Ba<sub>2</sub>Al<sub>3</sub>Si [No. 25]; r2SCAN; volume: 29.8 Å³ per atom
Zn<sub>16</sub>Si<sub>16</sub>CSb<sub>31</sub> [No. 5]; HSEsol; net moment: 0.00 μB per atom
Cd<sub>2</sub>SiO<sub>4</sub> [No. 70]; G0W0 with the Bethe-Salpeter equation (from r²SCAN); energy of the lowest direct exciton by G0W0 and the Bethe-Salpeter equation: 3.61 eV; calculated binding energy of the exciton that the optical gap counts: 0.33 eV
Ti2Ga5 [Cmcm]; r2SCAN; energy of formation: -0.39 eV per atom
CuScSnS<sub>3</sub> [No. 36]; HSE06; calculated band gap: 1.90 eV
Mg4Al3Ru(HPO4)4(PO4)4·8H2O [P1]; r2SCAN (remark: the magnetic order is undecided); largest atomic moment: 0.60 μB; magnetisation: 0.02 T; lead of parallel spins over the best other order: 0.0 meV per magnetic atom
CdAlAsSe [No. 160], Sb atom occupying a Se lattice site; the study of a defect (r²SCAN+rVV10, against HSE06's band edges, with one trapped carrier's self-interaction removed); defect's formation energy in mid-gap, under the growth that favours it: 1.34 eV
Nb6RuPd [Pm-3], (110) surface; r2SCAN; surface energy: 2.77 J/m²